Calculations on the (110) face of ordered PbS₀.₆Se₀.₄ [I4/mmm] (6.0 Å film) with rev-vdW-DF2 yield a calculated direct gap Eg,dir of 1.478 eV. Calculations on the (001) face of GaFrS₂ [C2/c] (5.4 Å film) with HSE06 yield a calculated direct gap Eg,dir of 3.791 eV. Calculations on the (110) surface of Sr2SiO4 [P21/m] (7.7 Å film) with HISS yield a calculated direct gap Eg,dir of 4.484 eV. Calculations on the (101̄0) face of 2H-AlAgO₂ (5.0 Å film) with HISS yield a calculated direct gap Eg,dir of 4.819 eV. Calculations on the (100) face of YCaSe₂F [P4/nmm] (7.9 Å film) with HSE06 yield a calculated direct gap Eg,dir of 1.829 eV. Calculations on the (100) face of Zn₂MgSe₃ [I4̄m2] (4.0 Å film) with HSE06 yield a calculated direct gap Eg,dir of 3.539 eV. Calculations on the (112̄0) face of TiWSi₂C₄ [P3m1] (6.3 Å film) with HSE06 yield a calculated direct gap Eg,dir of 0.616 eV. Calculations on the (100) face of ordered Mg₀.₂Cd₀.₈S [I4̄m2] (6.2 Å film) with HSE06 yield a calculated direct gap Eg,dir of 2.842 eV. With HISS, we obtain for the (11-20) surface of Na6AsBi [P-6m2] (10.5 Å film) a calculated direct gap Eg,dir of 0.754 eV. With HSE06, we obtain for the (112̄0) face of ordered In₀.₇₅Al₀.₂₅Sb [P3m1] (4.5 Å film) a calculated direct gap Eg,dir of 2.001 eV. Calculations on the (112̄0) face of ordered Rb₀.₅Na₀.₅PbAs [P3m1] (10.7 Å film) with HSE06 yield a calculated direct gap Eg,dir of 0.750 eV. With SCAN+rVV10, we obtain for the (010) face of ZrCa₂O₄ [Pbam] (4.9 Å film) a calculated direct gap Eg,dir of 3.894 eV.